1. TiNi5 (#216): EAM (force field) average volume per atom 12.2 Å^3/atom
2. B2 MgSc, -1% uniaxial strain along [110]: DFT-LDA average volume per atom 21.5 Å^3/atom
3. ordered Cd0.125Zn0.875Te (#160): DFT (PBE) average volume per atom 30.3 Å^3/atom
4. RuSi2 (Fm-3m): DFT (PBE) average volume per atom 15.3 Å^3/atom